Computed values

Calculations on Mn at the (10-11)[1-210] symmetric tilt grain boundary in hcp Ru (substituting for Ru, 1.52 solute atoms per nm²) with r2SCAN + Landauer transport (remark: this method missed its lab check on pure metals' clean boundaries; the functionals differ widely on the added resistance; what a magnetic solute adds depends strongly on the functional; the functionals differ on the solute's moment; may not be converged) yield a spin-up areal resistance of 0.691 fΩ m² and a specific resistance for spin-down electrons of 0.787 fΩ m².
Calculations on Mn at the Σ3 (112) coherent twin (symmetric tilt about [11̄0]) in bcc Mo (replacing Mo, 8.22 solute atoms per nm²) with r2SCAN + Landauer transport (remark: this method missed its lab check on pure metals' clean boundaries; the solute changed the boundary's structure; the functionals differ widely on the added resistance; what a magnetic solute adds depends strongly on the functional; may not be converged) yield a spin-up areal resistance of 1.73 fΩ m² and a specific resistance for spin-down electrons of 2.08 fΩ m².
With r2SCAN + Landauer transport, we obtain for the CsCl-type RuAl Σ3 (112)[11̄0] symmetric tilt boundary with Mn replacing Al (with 4.59 solute atoms per square nanometre) (remark: this method missed its lab check on pure metals' clean boundaries; what a magnetic solute adds depends strongly on the functional; may not be converged) a spin-up areal resistance of 2.04 fΩ m² and a specific resistance for spin-down electrons of 1.94 fΩ m².
Calculations on Mn substituting for Al at the Σ5 (310)[001] symmetric tilt grain boundary in CsCl-type NiAl (1.29 solute atoms per nm²) with PBEsol + Landauer transport (remark: the same calculation in r2SCAN missed its lab check on pure metals' clean boundaries; what a magnetic solute adds depends strongly on the functional; may not be converged) yield a spin-up areal resistance of 1.11 fΩ m² and a specific resistance for spin-down electrons of 1.27 fΩ m².
With LDA + Landauer transport, we obtain for θ-CuAl₂ symmetric tilt grain boundary (101)[010] with substitutional Mn on Al sites (with 1.08 solute atoms per square nanometre) (remark: the same calculation in r2SCAN missed its lab check on pure metals' clean boundaries; a lower structure of the clean boundary exists; what a magnetic solute adds depends strongly on the functional; may not be converged) a spin-up areal resistance of 1.29 fΩ m² and a specific resistance for spin-down electrons of 1.46 fΩ m².
Calculations on Co substituting for Si at the Σ3 (112)[1-10] symmetric tilt grain boundary in fluorite CoSi2 (with 2.89 solute atoms per square nanometre) with PBEsol + Landauer transport (remark: the same calculation in r2SCAN missed its lab check on pure metals' clean boundaries; what a magnetic solute adds depends strongly on the functional; the functionals differ on the solute's moment; may not be converged; its magnetic state is unsure) yield a spin-up areal resistance of 4.14 fΩ m² and a specific resistance for spin-down electrons of 4.14 fΩ m².
With r2SCAN + Landauer transport, we obtain for the bcc Mo(110)/melt-quenched MoO₂/bcc Mo(110) junction with a MoO₂ thickness of about 14 Å (lowest-E of 3 small models, layers in order from the bottom up, parallel close-packed rows) (remark: this method missed its lab check on sharp joins of pure metals; a learned potential made the glass) a spin-up areal resistance of 81.2 fΩ m² and a specific resistance for spin-down electrons of 183 fΩ m².
Calculations on the fcc Cu(111) / 4 atomic planes of CsCl-type RuAl(110) / fcc Cu(111) junction (stack read upward, surface meshes matched 18:8:18 by count, imposed strain up to 1.6%, close-packed rows and the two electrodes each aligned) with r2SCAN + Landauer transport (remark: this method missed its lab check on sharp joins of pure metals; an idealized interface; it has moments that may be an artifact) yield a spin-up areal resistance of 3.84 fΩ m² and a specific resistance for spin-down electrons of 3.84 fΩ m².
With r2SCAN + Landauer transport, we obtain for Mn-doped Σ5 (210)[001] symmetric tilt grain boundary in fcc Cu (replacing Cu, 3.5 solute atoms per nm²) (remark: this method missed its lab check on pure metals' clean boundaries; what a magnetic solute adds depends strongly on the functional; may not be converged) a spin-up areal resistance of 0.321 fΩ m² and a specific resistance for spin-down electrons of 0.639 fΩ m².
Calculations on Co-doped Σ5 (210)[001] symmetric tilt grain boundary in fcc Rh (replacing Rh, 1.24 solute atoms per nm²) with r2SCAN + Landauer transport (remark: this method missed its lab check on pure metals' clean boundaries; what a magnetic solute adds depends strongly on the functional; may not be converged) yield a spin-up areal resistance of 0.712 fΩ m² and a specific resistance for spin-down electrons of 0.695 fΩ m².